Simulation summary

formula; system; functional; remark; result
t-phase HfO2 (space group P42/nmc) with 6.25 cation% Si; Hf30Si2O64 SQS supercell, one configuration, matched to the polar phase's (001) plane at -3% biaxial strain, own lowest-energy orientation; r²SCAN+rVV10; the tetragonal cell is distorted, and is tetragonal only on average; "effective coordination number of Si 4.0; mean bond length of Si 1.657 Å; effective coordination number of Hf 6.4; mean bond length of Hf 2.106 Å; effective coordination number of O 3.0; mean bond length of O 2.051 Å"
t-phase ZrO2 (space group P42/nmc) with 6.25 cation% Si; Zr30Si2O64 SQS supercell, one configuration, matched to the polar phase's (001) plane at -3% biaxial strain, own lowest-energy orientation; r²SCAN+rVV10; the tetragonal cell is distorted, and is tetragonal only on average; "effective coordination number of Si 4.0; mean bond length of Si 1.661 Å; effective coordination number of Zr 6.4; mean bond length of Zr 2.127 Å; effective coordination number of O 3.0; mean bond length of O 2.069 Å"
Si-doped monoclinic Hf0.5Zr0.5O2 (P21/c) with 6.25% of cation sites substituted; Hf15Zr15Si2O64 SQS supercell, one configuration, matched to the polar phase's (001) plane at +1% biaxial strain, own lowest-energy orientation; r²SCAN+rVV10; -; "effective coordination number of Si 4.4; mean bond length of Si 1.720 Å; effective coordination number of Hf 6.5; mean bond length of Hf 2.114 Å; effective coordination number of Zr 6.5; mean bond length of Zr 2.126 Å"